{"compound": "(11-20) InGa4PAs4 surface", "space_group": "R3m", "system": "6.0 Å thick layer", "method": "HSE06", "surface energy γ [J/m^2]": 0.66}